First-principles data

| compound | symmetry | system | functional | remark | result |
|---|---|---|---|---|---|
| LaTi0.75Rh0.25O3 | Pnma | substitutionally disordered alloy | r²SCAN+U | - | ΔH_mix -19.9 meV/atom; enthalpic interaction parameter -0.529 eV per shared site; spin magnetisation per atom 0.00 μB per atom; crystal density 6.47 g cm⁻³; excess volume relative to Vegard's law 1.4 % |
| Be2Te7Cl6 | Pnnm | hydrogen interstitial, at the allowed chemical potentials that minimize its formation energy | r²SCAN+rVV10 with HSE06 band edges | - | energy of formation for net charge +1 with the electron chemical potential at the VBM 0.40 eV; energy of formation for net charge 0 with the electron chemical potential at the VBM 1.38 eV; energy of formation for net charge -1 with the electron chemical potential at the VBM 2.49 eV |
| C7H14AgF3O3S4Si(001) surface | P21 | terminated by H over a half-occupied layer of H, H, C and 2 H, from the bulk band edges | r²SCAN+rVV10 | - | valence band maximum below the vacuum level 4.8 eV |
| ordered Hf0.5Zr0.5O2 | Pc | lanthanum on the zirconium site complexed with tantalum on the hafnium site, ordered mixed crystal | DFT-r2SCAN | the host may rearrange around La_Zr–Ta_Hf(+2) | (2+/+) double donor level above the valence band -0.18 eV |
| monoclinic MoO2(010) surface | - | terminated by O over O and 2 Mo | DFT-r2SCAN | - | surface energy γ 1.7 J m⁻² |
| TlHCO2 | Pnna | oxygen-site vacancy | DD-RSH-CAM | - | (2+/0) transition level above the valence band 3.17 eV; (2+/0) transition level below the conduction band 2.65 eV; (0/−) acceptor level above the valence band 4.74 eV; (0/−) acceptor level below the conduction band 1.08 eV; (−/2−) double acceptor level above the valence band 5.09 eV; (−/2−) double acceptor level below the conduction band 0.73 eV |
| Sr5BiNi2O10(103) surface | I4/mmm | terminated by O over Sr | DFT-r2SCAN | - | electron work function 3.6 eV |
| beta-Ga2O3 | C2/m | In on Ga's site next to N on O's site | DFT-HSE06 | In_Ga–N_O(+4) can rearrange into a lower defect; In_Ga–N_O(+4) has rearranged away from the named sites; In_Ga–N_O(+4) may not be converged; the host may rearrange around In_Ga–N_O(+4) | (4+/+) transition level above the valence band 0.54 eV; (4+/+) transition level below the conduction band 3.64 eV |